DFT results

| Formula | System | Theory | Remark | E_seg relative to a substitutional site in bulk Ir (negative if bound) [eV] |
|---|---|---|---|---|
| Mo solute atom at the [001] symmetric tilt Σ5 (310) grain boundary in face-centred cubic Ir | substitutional at an Ir site 0.6 Å from the GB plane, one solute per 0.94 nm² | DFT-r2SCAN | this method missed its lab check | 0.48 |